crystal & space group & functional & shear modulus [GPa] & Young's modulus [GPa] \\
\hline
C$_6$H$_5$N$_3$ & P2$_1$/m, no. 11 & r²SCAN & 3 & 7 \\
Y$_5$Sb$_4$S & I4/m, no. 87 & r²SCAN & 43 & 107 \\
Ga$_2$PdCa & Cmcm, no. 63 & r2SCAN+rVV10 & 32 & 85 \\
Ru$_2$Ho$_3$Ge$_3$ & Cmcm, no. 63 & r²SCAN & 62 & 158 \\